First-principles data

According to PET-MAD-S 1.6+D3(BJ) (machine-learned potential), AlGaAs2 (space group Cm) has a formation enthalpy of -0.51 eV/atom.
According to PBE+D3(BJ), an atomically thin sheet of monoclinic TiVP2S6 (space group #5) (1 layer) (remark: doubtful) has a formation enthalpy of -0.65 eV/atom.
According to rSCAN, tetragonal SrHfO3 (space group #140) has a formation enthalpy of -3.76 eV/atom. As measured, SrHfO3 (Pnma) has a formation enthalpy of -426.26 kcal/mol (298 K).
At the DFT (LDA) level, tetragonal TaNbN (space group #129) (remark: doubtful: it includes the strain energy of another functional's geometry) shows a formation enthalpy of -1.12 eV/atom.
At the SevenNet-0 (machine-learned potential) level, monoclinic MgCdZn4O6 (space group #8) shows a formation enthalpy of -1.58 eV/atom.
At the DFT (PBEsol) level, LaBr2Cl (space group Pm) shows a formation enthalpy of -2.30 eV/atom.
At the DFT (r2SCAN) level, rhombohedral Ti3NbCN3 (space group #160) (remark: doubtful: it includes the strain energy of another functional's geometry) shows a formation enthalpy of -1.59 eV/atom.
At the DFT (r2SCAN) level, CsCl-type CsI (space group #221) (remark: doubtful: it includes the strain energy of another functional's geometry) shows a formation enthalpy of -1.90 eV/atom. Experimentally, it has a formation enthalpy of -337 kJ/mol (298 K).
According to DFT (r2SCAN), monoclinic SnPtSSe3 (space group #6) (remark: doubtful: it includes the strain energy of another functional's geometry) has a formation enthalpy of -0.45 eV/atom.
According to SevenNet-l3i5 (machine-learned potential), a sheet of α-TiCl3 (space group R-3) (1 layer) (remark: doubtful: it includes the strain energy of another functional's geometry) has a formation enthalpy of -1.64 eV/atom.
According to SevenNet-0 (machine-learned potential), monoclinic YScTa2O8 (space group #3) has a formation enthalpy of -3.26 eV/atom.
According to PET-OMAD-S (machine-learned potential), monoclinic Ga6Al2AsP5Sb2 (space group #6) has a formation enthalpy of -0.31 eV/atom.
At the PET-MAD-S 1.6 (machine-learned potential) level, AuAlGa (space group F-43m) shows a formation enthalpy of -0.35 eV/atom.
At the MACE-MPA-0 (machine-learned potential) level, trigonal CrFeSeTe (space group #156) shows a formation enthalpy of -0.05 eV/atom.
At the DFT (PBEsol) level, trigonal NiCuAl (space group #156) (remark: doubtful: it includes the strain energy of another functional's geometry) shows a formation enthalpy of -0.13 eV/atom.
According to WC, orthorhombic Cs5Rb6NaO12 (space group #25) (remark: doubtful: it includes the strain energy of another functional's geometry) has a formation enthalpy of -1.04 eV/atom.
According to PET-OMAD-S+D3(BJ) (machine-learned potential), a sheet of Al2SeS (space group P63mc) (1 layer) has a formation enthalpy of -0.66 eV/atom.
At the DFT (LDA) level, Ga2TeSe (space group P3m1) shows a formation enthalpy of -0.39 eV/atom.
According to DFT (r2SCAN), orthorhombic TaNb2WO8 (space group #35) (remark: doubtful: it includes the strain energy of another functional's geometry) has a formation enthalpy of -2.58 eV/atom.
According to r²SCAN+D4, monoclinic Tl3AlGa2Se5Te (space group #8) has a formation enthalpy of -0.48 eV/atom.
At the DFT (PBEsol) level, t-ZrO2 (remark: doubtful: it includes the strain energy of another functional's geometry) shows a formation enthalpy of -3.52 eV/atom. Experimentally, ZrO2 (phase not stated) has a formation enthalpy of -1080 kJ/mol (298 K).
According to r²SCAN+SOC, orthorhombic Ta3NbN4 (space group #35) (remark: doubtful: it includes the strain energy of another functional's geometry) has a formation enthalpy of -1.33 eV/atom.
According to RPBE, monoclinic AlTaO4 (space group #15) (remark: doubtful: it includes the strain energy of another functional's geometry) has a formation enthalpy of -2.64 eV/atom.
At the DFT (r2SCAN) level, rhombohedral MgOsO3 (space group #167) (remark: doubtful: it includes the strain energy of another functional's geometry) shows a formation enthalpy of -1.64 eV/atom.
At the SevenNet-0 (machine-learned potential) level, beta-AlGaO3 shows a formation enthalpy of -2.45 eV/atom.
At the PET-OMat-S (machine-learned potential) level, TaNb2CN2 (space group Imm2) shows a formation enthalpy of -0.87 eV/atom.
According to PET-MAD-S 1.6 (machine-learned potential), rhombohedral La2Hf3CN4 (space group #166) has a formation enthalpy of -1.68 eV/atom.
At the DFT (LDA) level, orthorhombic YSc3In2N6 (space group #47) (remark: doubtful: it includes the strain energy of another functional's geometry) shows a formation enthalpy of -1.43 eV/atom.
At the revPBE level, trigonal Cd2SeTe (space group #156) shows a formation enthalpy of -0.54 eV/atom.
At the rev-vdW-DF2 level, a sheet of ScFeCl6 (space group R3) (1 layer) shows a formation enthalpy of -1.51 eV/atom.
At the DFT (r2SCAN) level, Hf2Ti4C3N3 (space group Cm) shows a formation enthalpy of -1.52 eV/atom.
At the PBEsol+D3(BJ) level, MgCd2Hg3Te6 (space group P3m1) (remark: doubtful: it includes the strain energy of another functional's geometry) shows a formation enthalpy of -0.22 eV/atom.